| Formula | Symmetry | Functional | Area-weighted mean surface energy from the Wulff construction [J m-2] | Proportion of the equilibrium particle surface occupied by the dominant facet type [%] | Equilibrium crystal shape (ECS) flatness | Crystal elongation from the Wulff construction | Wulff shape sphericity Ψ | Nanoparticle formation energy (size 5 nm) [eV per atom] |
|---|---|---|---|---|---|---|---|---|
| Ti5N6 | Cmme | r²SCAN | 1.11 | 40 | 1.31 | 1.07 | 0.80 | -1.647 |
| BaNb3O6 | P63/mcm, hexagonal | r²SCAN | 1.25 | 35 | 1.33 | 1 | 0.94 | -2.713 |
| BiCuTe2 | Pnma | r²SCAN+D4 | 0.35 | 35 | 1.38 | 1.15 | 0.89 | -0.056 |
| CsMgSb | P4/nmm, tetragonal | r²SCAN+rVV10 | 0.31 | 53 | 2.75 | 1 | 0.79 | -0.651 |